Computed values

WC run on PbSiGe2 in P3m1 (remark: doubtful: it includes the strain energy of another functional's geometry) finished: ΔEf = 0.24 eV per atom
LDA run on Pb2 S1 Se1 in R-3m finished: ΔEf = -0.59 eV per atom
r²SCAN run on Hf1 O6 Pb2 Ti1 in P4/mmm finished: ΔEf = -2.61 eV per atom
GGA-PBEsol run on Sb4SSe5, sheet finished: ΔEf = -0.24 eV per atom